an O vacancy with 2 N in place of 2 O beside it near the interface of amorphous Al2O3 on β-Ga2O3(-201) (1.1 Å into β-Ga2O3 from interface 1) was studied in TASK (remark: one site in one model; the defect moves or rebonds away from this site; includes a wider rearrangement of the stack; the same calculation in HSE06 missed its lab check), where its ε(+1/0) above the β-Ga2O3 valence band maximum equals 1.77 eV.
a near-interface V_O–N defect in the a-SiO2/β-Ga2O3(-201) stack (1.0 Å into β-Ga2O3 from interface 1) was studied in TASK (remark: one site in one model; the passivant doesn't stay bonded at the defect; includes a wider rearrangement of the stack; the same calculation in HSE06 missed its lab check), where its ε(+5/+4) above the β-Ga2O3 valence band maximum equals 0.15 eV and its ε(+4/-1) above the β-Ga2O3 valence band maximum equals 1.11 eV.